Simulation summary

r2SCAN+rVV10 gives La7GaBi2N2 (I4/mmm) a d$_{NN}$(La–N) of 2.44 Å, a d$_{NN}$(La–Bi) of 3.41 Å and a d$_{NN}$(La–Ga) of 3.44 Å.

r2SCAN+rVV10 predicts that YbY$_2$Te$_3$ (P$\bar{3}$m1) has a d$_{NN}$(Y–Te) of 3.04 Å and a d$_{NN}$(Yb–Te) of 3.09 Å.

r2SCAN+U predicts that ScV2O6 (Cm) has a d$_{NN}$(V–O) of 1.64 Å and a d$_{NN}$(Sc–O) of 2.05 Å.

r2SCAN+rVV10 gives C$_{15}$H$_{13}$Cl$_2$CoN$_5$S (P$\bar{1}$) a d$_{NN}$(Co–Cl) of 2.22 Å.

r2SCAN+U+rVV10 gives (H$_3$O)Fe(H$_5$O$_2$)F$_5$·2H$_2$O (Pc) a d$_{NN}$(O–H) of 0.98 Å, a d$_{NN}$(H–F) of 1.52 Å and a d$_{NN}$(Fe–F) of 1.91 Å.

r²SCAN gives Ta$_2$Ir$_2$In (P4/mbm) a d$_{NN}$(Ta–Ir) of 2.70 Å and a nearest-neighbour spacing d(In–In) of 2.92 Å.

r²SCAN predicts that MnAu3Zn2 (P4/mmm) has a d$_{NN}$(Au–Zn) of 2.72 Å and a d$_{NN}$(Mn–Au) of 2.78 Å.

r²SCAN gives RbNaTcF$_6$ (P$\bar{3}$1c) a d$_{NN}$(Tc–F) of 1.94 Å, a d$_{NN}$(Na–F) of 2.30 Å and a d$_{NN}$(Rb–F) of 2.81 Å.

r2SCAN+rVV10 gives ordered Ba$_{0.5}$Sr$_{0.5}$Sb (P$\bar{6}$2m) a nearest-neighbour spacing d(Sb–Sb) of 2.88 Å, a d$_{NN}$(Sr–Sb) of 3.41 Å and a d$_{NN}$(Ba–Sb) of 3.50 Å.

r2SCAN+U predicts that Ag$_3$Ni$_2$PtO$_6$ (C2/m) has a d$_{NN}$(Pt–O) of 2.00 Å, a d$_{NN}$(Ni–O) of 2.03 Å and a d$_{NN}$(Ag–O) of 2.07 Å.

r²SCAN gives La$_3$Ni$_2$Si$_2$ (Immm) a d$_{NN}$(Ni–Si) of 2.37 Å, a d$_{NN}$(La–Ni) of 2.92 Å and a d$_{NN}$(La–Si) of 3.15 Å.

r²SCAN predicts that Hf$_2$ZrGa (P4/mmm) has a nearest-neighbour spacing d(Hf–Hf) of 3.05 Å and a d$_{NN}$(Zr–Ga) of 3.05 Å.